crystal & symmetry & system & method & remark & result \\
\hline
CO$_{2}$* on Al-terminated Al$_{3}$Ti(110) & - & - & optB88-vdW//rev-vdW-DF2 & the same calculation in rev-vdW-DF2 missed its lab check & adsorption energy (negative if bound) -0.89 eV; formation energy (against H2O(g), CH4(g) and H2(g)) 0.98 eV \\
ordered Hf$_{0.5}$Zr$_{0.5}$O$_{2}$ & P2$_{1}$ & carbon substitutional on oxygen, an ordered alloy, on the 2a site with 2 Zr + 2 Hf + 4 O neighbours at a mean 2.38 Å & DFT (r2SCAN) & this charge state isn't settled & local moment on the C atom (charge +3, in its PAW sphere) 0.35 μB; local moment on the C atom (charge +1, in its PAW sphere) 0.35 μB; local moment on the C atom (charge -1, in its PAW sphere) 0.36 μB \\
rearranged NH$_{2}$- and NH-terminated amorphous Si$_{3}$N$_{4}$ surface in which 0.9 NH$_{2}$ groups per nm² have been replaced by bromine & - & 1.16 nm² cell & r2SCAN+rVV10 & from a provisional projection; one patch of a glass that a learned potential made & mean Br-Si ICOHP (added Br bonded to 1 Si) -5.60 eV; mean Br-Si bond order ICOBI (added Br bonded to 1 Si) 0.73 \\
gas-phase reaction AuCl(C2Me2) → AuCl + butyne & - & C2Me2: 2-butyne, butyne: 2-butyne & a collision-limit estimate on r2SCAN-D4//PBE0-D3(BJ) & not checked against measurements & log10 of an upper bound on the high-pressure rate constant in s⁻¹ (200 °C) -6.8; log10 of an upper bound on the high-pressure rate constant in s⁻¹ (300 °C) -2.6; log10 of an upper bound on the high-pressure rate constant in s⁻¹ (400 °C) 0.3 \\
rutile SnO2 & P42/mnm & Ga on Sn's site next to Sb on Sn's site, charge 0, atom: Ga with 6 O at 1.99 to 2.08 Å, part of the defect & r2SCAN ΔSCF & such values missed their lab check, which had only other elements & core-level Ga 2p binding-energy shift (relative to Ga on Sn's site at charge -1) 0.54 eV; initial-state part of the Ga 2p shift (relative to Ga on Sn's site at charge -1) 0.55 eV; final-state (screening) part of the Ga 2p shift (relative to Ga on Sn's site at charge -1) -0.01 eV \\
an interstitial N2 molecule in amorphous In-Ga-Zn oxide (In:Ga:Zn = 3:2:1) & - & mean over sites beside voids, Fermi level at the conduction band minimum, against N2 gas & HSE06 (relaxed in HSE06) & a learned potential made the glass; not checked against measurements; without dispersion & formation energy (charge 0) 1.55 eV \\
In-Ga-Zn oxide (amorphous, 1:3:2 metal atomic ratio) & - & O atom (bonded to 2 Ga and 1 Zn at 1.88 to 1.98 Å), defect-free, quenched sample 3 & LAK on r2SCAN geometries & such values missed their lab check; a learned potential made the glass & quadrupole coupling C_Q of ¹⁷O 3.49 MHz \\
C & Fd$\bar{3}$m & iron interstitial, charge -1, 1 unpaired electron, no free-carrier scattering, 1e20 defects/cm³ & r2SCAN + T-matrix and Boltzmann transport & this method missed its lab check on dopants that give free carriers; leaves out scattering by the defect's spin or reorientation; rough, as its spin state depends on the k-points & lattice thermal conductivity at 300 K (free paths limited by boundaries to 20 nm) 52.0 W/(m K); lattice thermal conductivity at 300 K (free paths limited by boundaries to 100 nm) 109 W/(m K); lattice thermal conductivity at 300 K (free paths limited by boundaries to 1000 nm) 160 W/(m K) \\
free pair of neutral tungsten and platinum atoms & - & lowest electronic state found, positive if the Pt end is positive & scalar-relativistic r2SCAN & - & dipole moment (1 Å apart) -3.12 D; dipole moment (1.1 Å apart) -1.03 D; dipole moment (1.2 Å apart) -1.19 D; dipole moment (1.3 Å apart) -1.35 D; dipole moment (1.4 Å apart) -1.62 D; dipole moment (1.5 Å apart) 0.92 D \\
polar orthorhombic (Pca21) Hf0.5Zr0.5O2 with La on 6.25% of the cation sites and compensating vacancies on 1.56% of the O sites & - & (001) film at +1% biaxial strain, one quasi-random Hf15Zr15La2O63 cell, lowest unconstrained path found for polarization reversal in 32 formula units & DFT-LDA & not checked against measurements & switching barrier 26.5 meV per formula unit \\
gas-phase ion-pair formation e⁻ + AlMe2Ph → AlMe2⁺ + Ph⁻ + e⁻ & - & - & PBE0-D3(BJ)//ωB97X-D3(BJ) & not checked against measurements & thermochemical threshold energy at 0 K 9.13 eV \\
bare Mo(110) & - & C atom (bonded to 3 H and C; C-C 1.51 Å) of intact adsorbed acetone, coverage 0.89 per nm² & RPBE ΔSCF on r2SCAN+rVV10 geometries & - & core-level C 1s binding energy (from the Fermi level, calibrated to one measured line) 284.60 eV \\